DFT-r2SCAN gives Nb2Pt3 (Immm) a shear modulus of 109 GPa and a Young's modulus of 285 GPa.